DFT results

formula & symmetry & system & method & remark & ΔE$_{sub}$ [eV] \\
\hline
ordered Hf$_{0.75}$Ti$_{0.25}$N & P4/mmm, No. 123 & oxygen at the nitrogen position ($\mathrm{O_{N}}$) (next to 2 Hf and 4 Ti), 1 in every 16 substituted & vdW-DF2 & - & -1.97 \\
CdHgTe2 & P3m1 & Tl substituting for Hg, 1 in 9 & optB86b-vdW & doubtful: it includes the strain energy of another functional's geometry & 0.34 \\
tetragonal Pd5YCaGe2 & P4/mmm & As-for-Ge substitution (AsGe), 1 in 8 & GGA-PBEsol & - & -0.18 \\
moissanite-6H (silicon carbide) & - & cadmium at the silicon position ($\mathrm{Cd_{Si}}$) (site 3 of 3), 1 in every 24 substituted & HSE & - & 6.58 \\
K3Na3Nb8P5O35 & R32 & Cl substituting for O (site 6 of 7), 1 in 35 & SevenNet-l3i5 (machine-learned potential) & - & 3.14 \\
PdBaCl$_4$ & Pbcn, No. 60 & gallium at the palladium position ($\mathrm{Ga_{Pd}}$), 1 in every 4 substituted & GGA-PBEsol & - & -0.34 \\
Sc3CP & Cmcm & F substituting for C, 1 in 6 & r²SCAN & - & -3.71 \\
Ag$_2$Na$_4$PSb & Amm2, No. 38 & germanium at the antimony position ($\mathrm{Ge_{Sb}}$), 1 in every 4 substituted & r²SCAN & - & 1.74 \\
zirconium tungstate & Pmn2$_1$, No. 31 & chlorine at the oxygen position ($\mathrm{Cl_{O}}$) (site 4 of 6), 1 in every 32 substituted & vdW-DF-cx & doubtful: it includes the strain energy of another functional's geometry & 1.87 \\
InIr$_4$Sr$_2$Ge$_3$ & C222, No. 21 & silicon at the germanium position ($\mathrm{Si_{Ge}}$) (4-fold site), 1 in every 9 substituted & DFT-LDA & doubtful: it includes the strain energy of another functional's geometry & -0.39 \\
SnAg$_2$La & P6$_3$/mmc, No. 194 & lead at the tin position ($\mathrm{Pb_{Sn}}$), 1 in every 8 substituted & MACE-MPA-0 (machine-learned potential) & - & 0.48 \\
In$_4$Sr$_2$Ba$_3$ & P$\bar{3}$m1, No. 164 & hafnium at the strontium position ($\mathrm{Hf_{Sr}}$), 1 in every 8 substituted & GGA-PBEsol & - & 1.75 \\